| formula | space group | system | theory | mean κ_lat at T = 900 K obtained by solving the phonon Boltzmann equation with r2SCAN force constants [W/(m·K)] | worst-direction phonon thermal conductivity kph at 900 K (Boltzmann transport, r2SCAN) [W/(m·K)] | lattice thermal conductivity anisotropy ratio κ_max/κ_min at 900 K (BTE, r2SCAN) | mean fractional phonon linewidth at T = 900 K from r²SCAN Boltzmann transport calculations [%] | off-diagonal share of the lattice thermal conductivity at 900 K from r2SCAN Boltzmann transport [%] |
|---|---|---|---|---|---|---|---|---|
| MgIn₂GeN₄ | I-42m, no. 121 | temperature: 900 | Boltzmann equation in r2SCAN+rVV10 | 16.73 | 15.72 | 1.10 | 1.56 | 1.28 |